[r2SCAN+rVV10] clean Si(001)-2×1, band of the rock of CH3 bonded to Si (mixed with the wag of SiH2 bonded to C and Ge; the lower in wavenumber of 2 such; one mode per cell) at the reacting site after the step SiH3CH3(g) → SiH2CH3* + H* (at neighbouring atoms of two dimers in one row (bare Si and bare Ge)), 2.4 nm² cell (remark: not checked against measurements; this method's intensities are noisy on Si and Ge, and weak ones by twofold or more; the product may have lower forms): infrared intensity (per cell, field normal to the surface) = 110 km/mol
[rev-vdW-DF2] a-SiO2 with 4.1 surface OH sites per nm², band of the Si-O stretch of OH bonded to Si (mixed with the motion of the slab's own bonds; the lower in wavenumber of 2 such; one mode per cell) at the reacting site before the step O-H* + SiCl4 → O-SiCl3* + HCl, 1.5 nm² cell (remark: not checked against measurements; one small patch, and a learned potential made the glass; less sure, as it couples to atoms that were held): infrared intensity (per cell, field normal to the surface) = 1.5 km/mol